compound, symmetry, theory, result
C16H15CdClN2O2S, "P-1, no. 2", r2SCAN+rVV10, "density of states effective mass for electrons 7.4 m_0; effective density of states at the conduction band edge at 300 K 5e+20 cm^-3; spacing of the two lowest CBs 0.07 eV; effective hole mass 6.7 m_0; m*_DOS,h 5.5 m_0; valence-band effective DOS at 300 K 3.2e+20 cm^-3"
C10H9CuN3O6PV, "P-1, no. 2", r2SCAN+rVV10, "density of states effective mass for electrons 6.6 m_0; effective density of states at the conduction band edge at 300 K 4.3e+20 cm^-3; energy distance to the next-lowest conduction band with the same spin orientation 0.00 eV; ΔE from CBM to opposite-spin CBM 1.02 eV; effective hole mass 8.3 m_0; m*_DOS,h 4.3 m_0"
Cs4PdGe2O7, "P-1, no. 2", DFT-r2SCAN, "density of states effective mass for electrons 4.1 m_0; effective density of states at the conduction band edge at 300 K 2.1e+20 cm^-3; spacing of the two lowest CBs 0.64 eV; effective hole mass 17 m_0; m*_DOS,h 13 m_0; valence-band effective DOS at 300 K 1.2e+21 cm^-3"
CsCeNb2O7, "P4/mmm, no. 123", r2SCAN+U, "density of states effective mass for electrons 1.3 m_0; effective density of states at the conduction band edge at 300 K 3.5e+19 cm^-3; energy distance to the next-lowest conduction band with the same spin orientation 0.17 eV; m*_DOS,h 29 m_0; valence-band effective DOS at 300 K 4e+21 cm^-3; VB1–VB2 splitting in the spin channel of the VBM 1.42 eV"
KNaMgH4, "Cmcm, no. 63", DFT-r2SCAN, "density of states effective mass for electrons 0.99 m_0; effective density of states at the conduction band edge at 300 K 2.5e+19 cm^-3; spacing of the two lowest CBs 0.00 eV; effective hole mass 1.5 m_0; m*_DOS,h 4.9 m_0; valence-band effective DOS at 300 K 2.8e+20 cm^-3"
Rb4HgP2S8, P-1, r2SCAN+rVV10, "density of states effective mass for electrons 1.8 m_0; effective density of states at the conduction band edge at 300 K 6.1e+19 cm^-3; spacing of the two lowest CBs 0.06 eV; effective hole mass 1.6 m_0; m*_DOS,h 2.4 m_0; valence-band effective DOS at 300 K 9.2e+19 cm^-3"
BaSr2Eu2Cl10, "I4/mmm, no. 139", r2SCAN+rVV10, "density of states effective mass for electrons 1.2 m_0; effective density of states at the conduction band edge at 300 K 3.1e+19 cm^-3; energy distance to the next-lowest conduction band with the same spin orientation 0.28 eV; ΔE from CBM to opposite-spin CBM 0.15 eV; m*_DOS,h 16 m_0; valence-band effective DOS at 300 K 1.5e+21 cm^-3"
Na3Y(CO3)3, "Ama2, no. 40", DFT-r2SCAN, "density of states effective mass for electrons 0.93 m_0; effective density of states at the conduction band edge at 300 K 2.3e+19 cm^-3; spacing of the two lowest CBs 0.19 eV; effective hole mass 3.6 m_0; m*_DOS,h 3.7 m_0; valence-band effective DOS at 300 K 1.8e+20 cm^-3"
AlTeS3, "P2_1/c, no. 14", r2SCAN+rVV10, "density of states effective mass for electrons 2.2 m_0; effective density of states at the conduction band edge at 300 K 8.4e+19 cm^-3; spacing of the two lowest CBs 0.00 eV; effective hole mass 0.28 m_0; m*_DOS,h 2.6 m_0; valence-band effective DOS at 300 K 1.1e+20 cm^-3"
Li4CeO4, Cmcm, DFT-r2SCAN, "density of states effective mass for electrons 27 m_0; effective density of states at the conduction band edge at 300 K 3.5e+21 cm^-3; spacing of the two lowest CBs 0.00 eV; effective hole mass 1.9 m_0; m*_DOS,h 2.4 m_0; valence-band effective DOS at 300 K 9.1e+19 cm^-3"
RbSrBO3, "P6_3/mmc, no. 194", DFT-r2SCAN, "density of states effective mass for electrons 0.51 m_0; effective density of states at the conduction band edge at 300 K 9.3e+18 cm^-3; spacing of the two lowest CBs 1.93 eV; effective hole mass 2.4 m_0; m*_DOS,h 3.2 m_0; valence-band effective DOS at 300 K 1.4e+20 cm^-3"
Ba2Ir3SbO12, "C2, no. 5", DFT-r2SCAN, "density of states effective mass for electrons 1.3 m_0; effective density of states at the conduction band edge at 300 K 3.9e+19 cm^-3; energy distance to the next-lowest conduction band with the same spin orientation 0.19 eV; effective hole mass 6.9 m_0; m*_DOS,h 11 m_0; valence-band effective DOS at 300 K 9.1e+20 cm^-3"
RbTlCaCl4, "I4mm, no. 107", r2SCAN+rVV10, "density of states effective mass for electrons 3.6 m_0; effective density of states at the conduction band edge at 300 K 1.7e+20 cm^-3; spacing of the two lowest CBs 0.80 eV; effective hole mass 3.3 m_0; m*_DOS,h 6.9 m_0; valence-band effective DOS at 300 K 4.6e+20 cm^-3"
olivine-type Mg2GeSe4, -, DFT-r2SCAN, "density of states effective mass for electrons 0.77 m_0; effective density of states at the conduction band edge at 300 K 1.7e+19 cm^-3; spacing of the two lowest CBs 0.22 eV; effective hole mass 1.3 m_0; m*_DOS,h 1.5 m_0; valence-band effective DOS at 300 K 4.5e+19 cm^-3"
InRhO3, Pnma, DFT-r2SCAN, "density of states effective mass for electrons 0.62 m_0; effective density of states at the conduction band edge at 300 K 1.2e+19 cm^-3; spacing of the two lowest CBs 0.25 eV; effective hole mass 2.4 m_0; m*_DOS,h 2.7 m_0; valence-band effective DOS at 300 K 1.1e+20 cm^-3"
Tm2Te4SO14, P-1, DFT-r2SCAN, "density of states effective mass for electrons 4.3 m_0; effective density of states at the conduction band edge at 300 K 2.2e+20 cm^-3; spacing of the two lowest CBs 0.14 eV; effective hole mass 5.8 m_0; m*_DOS,h 6.3 m_0; valence-band effective DOS at 300 K 4e+20 cm^-3"